First-principles data

[r2SCAN+rVV10 shifted to the HSE06 gap] C₂₄H₃₄Cl₄N₂O₄Ti [P1̄, No. 2]: direct absorption onset at α = 1 μm⁻¹ = 2.88 eV, theoretical E_onset − E_g = 0.11 eV, direct absorption onset at α = 10 μm⁻¹ = 2.89 eV, direct absorption coefficient at 589 nm = 0.00 per μm, ideal solar cell efficiency η (thickness L = 0.5 μm, direct absorption) = 5.7 %
[r2SCAN shifted to the HSE06 gap] GaKNa₂O₃ [Pnma, No. 62]: direct absorption onset at α = 1 μm⁻¹ = 4.36 eV, theoretical E_onset − E_g = 0.05 eV, direct absorption onset at α = 10 μm⁻¹ = 5.08 eV, direct absorption coefficient at 589 nm = 0.00 per μm, ideal solar cell efficiency η (thickness L = 0.5 μm, direct absorption) = 0.0 %
[r2SCAN shifted to the HSE06 gap] As₂BaCdO₇ [P1̄, No. 2]: direct absorption onset at α = 1 μm⁻¹ = 5.26 eV, theoretical E_onset − E_g = 0.64 eV, direct absorption onset at α = 10 μm⁻¹ = 5.80 eV, direct absorption coefficient at 589 nm = 0.00 per μm, ideal solar cell efficiency η (thickness L = 0.5 μm, direct absorption) = 0.0 %
[r2SCAN+rVV10 shifted to the HSE06 gap] Cl₃H₉N₃Rh [P2₁/m, No. 11]: direct absorption onset at α = 1 μm⁻¹ = 4.52 eV, theoretical E_onset − E_g = 0.15 eV, direct absorption onset at α = 10 μm⁻¹ = 4.73 eV, direct absorption coefficient at 589 nm = 0.00 per μm, ideal solar cell efficiency η (thickness L = 0.5 μm, direct absorption) = 0.0 %
[r2SCAN+rVV10 shifted to the HSE06 gap] I₆NaPuTl₂ [R3, No. 146]: direct absorption onset at α = 1 μm⁻¹ = 3.02 eV, theoretical E_onset − E_g = 0.28 eV, direct absorption onset at α = 10 μm⁻¹ = 4.95 eV, direct absorption coefficient at 589 nm = 0.00 per μm, ideal solar cell efficiency η (thickness L = 0.5 μm, direct absorption) = 2.5 %
[r2SCAN+rVV10 shifted to the HSE06 gap] Cd2(C4O4)(OH)2 [Pbca]: direct absorption onset at α = 1 μm⁻¹ = 4.12 eV, theoretical E_onset − E_g = 0.58 eV, direct absorption onset at α = 10 μm⁻¹ = 4.53 eV, direct absorption coefficient at 589 nm = 0.00 per μm, ideal solar cell efficiency η (thickness L = 0.5 μm, direct absorption) = 0.0 %
[r2SCAN shifted to the HSE06 gap] H₃O₉P₃Sc₂ [P6₃/m, No. 176]: direct absorption onset at α = 1 μm⁻¹ = 6.82 eV, theoretical E_onset − E_g = 0.05 eV, direct absorption onset at α = 10 μm⁻¹ = 7.33 eV, direct absorption coefficient at 589 nm = 0.00 per μm, ideal solar cell efficiency η (thickness L = 0.5 μm, direct absorption) = 0.0 %
[r2SCAN+rVV10 shifted to the HSE06 gap] GeRb₄Se₆Sn [P1, No. 1]: direct absorption onset at α = 1 μm⁻¹ = 2.89 eV, theoretical E_onset − E_g = 0.13 eV, direct absorption onset at α = 10 μm⁻¹ = 3.29 eV, direct absorption coefficient at 589 nm = 0.00 per μm, ideal solar cell efficiency η (thickness L = 0.5 μm, direct absorption) = 5.8 %
[r2SCAN+rVV10 shifted to the HSE06 gap] Br₈Cs₆Zn [R3̄, No. 148]: direct absorption onset at α = 1 μm⁻¹ = 4.83 eV, theoretical E_onset − E_g = 0.05 eV, direct absorption onset at α = 10 μm⁻¹ = 5.07 eV, direct absorption coefficient at 589 nm = 0.00 per μm, ideal solar cell efficiency η (thickness L = 0.5 μm, direct absorption) = 0.0 %
[r2SCAN+rVV10 shifted to the HSE06 gap] InS₃Sc [P2₁/m, No. 11]: direct absorption onset at α = 1 μm⁻¹ = 3.09 eV, theoretical E_onset − E_g = 0.34 eV, direct absorption onset at α = 10 μm⁻¹ = 3.47 eV, direct absorption coefficient at 589 nm = 0.00 per μm, ideal solar cell efficiency η (thickness L = 0.5 μm, direct absorption) = 4.1 %
[r2SCAN shifted to the HSE06 gap] InO₄Ta [I4₁md, No. 109]: direct absorption onset at α = 1 μm⁻¹ = 5.13 eV, theoretical E_onset − E_g = 0.74 eV, direct absorption onset at α = 10 μm⁻¹ = 5.58 eV, direct absorption coefficient at 589 nm = 0.00 per μm, ideal solar cell efficiency η (thickness L = 0.5 μm, direct absorption) = 0.0 %
[r2SCAN+rVV10 shifted to the HSE06 gap] CaCdCl₆Pb [P3̄1c, No. 163]: direct absorption onset at α = 1 μm⁻¹ = 4.86 eV, theoretical E_onset − E_g = 0.15 eV, direct absorption onset at α = 10 μm⁻¹ = 4.95 eV, direct absorption coefficient at 589 nm = 0.00 per μm, ideal solar cell efficiency η (thickness L = 0.5 μm, direct absorption) = 0.0 %
[r2SCAN shifted to the HSE06 gap] HKNa₂O₂ [I4mm, No. 107]: direct absorption onset at α = 1 μm⁻¹ = 3.93 eV, theoretical E_onset − E_g = 0.08 eV, direct absorption onset at α = 10 μm⁻¹ = 4.96 eV, direct absorption coefficient at 589 nm = 0.00 per μm, ideal solar cell efficiency η (thickness L = 0.5 μm, direct absorption) = 0.1 %
[r2SCAN+U shifted to the HSE06 gap] MnWO3Cl2 [Cmcm]: direct absorption onset at α = 1 μm⁻¹ = 3.41 eV, theoretical E_onset − E_g = 0.06 eV, direct absorption onset at α = 10 μm⁻¹ = 4.09 eV, direct absorption coefficient at 589 nm = 0.00 per μm, ideal solar cell efficiency η (thickness L = 0.5 μm, direct absorption) = 1.5 %
[r2SCAN shifted to the HSE06 gap] NbNd₃O₇ [Cmcm, No. 63] (remark: 4f levels left out): direct absorption onset at α = 1 μm⁻¹ = 4.64 eV, theoretical E_onset − E_g = 0.36 eV, direct absorption onset at α = 10 μm⁻¹ = 4.97 eV, direct absorption coefficient at 589 nm = 0.00 per μm, ideal solar cell efficiency η (thickness L = 0.5 μm, direct absorption) = 0.0 %
[r2SCAN shifted to the HSE06 gap] CuF₈Hg₂Sr [P1̄, No. 2]: direct absorption onset at α = 1 μm⁻¹ = 4.52 eV, theoretical E_onset − E_g = 0.63 eV, direct absorption onset at α = 10 μm⁻¹ = 6.00 eV, direct absorption coefficient at 589 nm = 0.00 per μm, ideal solar cell efficiency η (thickness L = 0.5 μm, direct absorption) = 0.0 %
[r2SCAN shifted to the HSE06 gap] InLiO₆Si₂ clinopyroxene: direct absorption onset at α = 1 μm⁻¹ = 5.93 eV, theoretical E_onset − E_g = 0.24 eV, direct absorption onset at α = 10 μm⁻¹ = 7.09 eV, direct absorption coefficient at 589 nm = 0.00 per μm, ideal solar cell efficiency η (thickness L = 0.5 μm, direct absorption) = 0.0 %
[r2SCAN shifted to the HSE06 gap] Ba₃CeO₉Sn₂ [P3̄m1, No. 164]: direct absorption onset at α = 1 μm⁻¹ = 4.25 eV, theoretical E_onset − E_g = 0.25 eV, direct absorption onset at α = 10 μm⁻¹ = 4.34 eV, direct absorption coefficient at 589 nm = 0.00 per μm, ideal solar cell efficiency η (thickness L = 0.5 μm, direct absorption) = 0.0 %
[r2SCAN shifted to the HSE06 gap] O₆PdY₂Zn [P2₁/c, No. 14]: direct absorption onset at α = 1 μm⁻¹ = 3.40 eV, theoretical E_onset − E_g = 0.30 eV, direct absorption onset at α = 10 μm⁻¹ = 3.63 eV, direct absorption coefficient at 589 nm = 0.00 per μm, ideal solar cell efficiency η (thickness L = 0.5 μm, direct absorption) = 1.9 %
[r2SCAN+rVV10 shifted to the HSE06 gap] C₁₄H₁₀O₆U [C2/m, No. 12]: direct absorption onset at α = 1 μm⁻¹ = 3.48 eV, theoretical E_onset − E_g = 0.37 eV, direct absorption onset at α = 10 μm⁻¹ = 3.82 eV, direct absorption coefficient at 589 nm = 0.00 per μm, ideal solar cell efficiency η (thickness L = 0.5 μm, direct absorption) = 1.9 %
[r2SCAN+U shifted to the HSE06 gap] KNi₃O₁₁P₃ [P2₁/c, No. 14]: direct absorption onset at α = 1 μm⁻¹ = 5.46 eV, theoretical E_onset − E_g = 0.05 eV, direct absorption onset at α = 10 μm⁻¹ = 5.82 eV, direct absorption coefficient at 589 nm = 0.00 per μm, ideal solar cell efficiency η (thickness L = 0.5 μm, direct absorption) = 0.0 %
[r2SCAN shifted to the HSE06 gap with spin–orbit coupling] Br₆CsSbTl₂ [R3, No. 146]: direct absorption onset at α = 1 μm⁻¹ = 3.21 eV, theoretical E_onset − E_g = 0.04 eV, direct absorption onset at α = 10 μm⁻¹ = 3.40 eV, direct absorption coefficient at 589 nm = 0.00 per μm, ideal solar cell efficiency η (thickness L = 0.5 μm, direct absorption) = 2.7 %
[r2SCAN+rVV10 shifted to the HSE06 gap] CaCl₉Cs₃Pb₂ [P3̄m1, No. 164]: direct absorption onset at α = 1 μm⁻¹ = 4.31 eV, theoretical E_onset − E_g = 0.07 eV, direct absorption onset at α = 10 μm⁻¹ = 4.58 eV, direct absorption coefficient at 589 nm = 0.00 per μm, ideal solar cell efficiency η (thickness L = 0.5 μm, direct absorption) = 0.0 %
[r2SCAN+U+rVV10 shifted to the HSE06 gap] MnO₂ [R3̄m, No. 166]: direct absorption onset at α = 1 μm⁻¹ = 3.48 eV, theoretical E_onset − E_g = 0.18 eV, direct absorption onset at α = 10 μm⁻¹ = 3.79 eV, direct absorption coefficient at 589 nm = 0.00 per μm, ideal solar cell efficiency η (thickness L = 0.5 μm, direct absorption) = 1.3 %